Simulation summary

| Formula | System | Method | Remark | Oxygen-17 quadrupolar coupling C_Q [MHz] |
|---|---|---|---|---|
| low-density a-InGaZnO₄ model with ρ = 4.75 g·cm⁻³ | O atom (bonded to 2 In and 2 Zn; 3.51 Å from the defect) at an O vacancy (charge 0; the missing O was bonded to 3 In and 1 Ga; nearest metals In at 2.0 Å, Ga at 2.0 Å, In at 2.2 Å, In at 2.5 Å and Zn at 3.5 Å) | LAK on r2SCAN geometries | such values missed their lab check; a learned potential made the glass | 2.39 |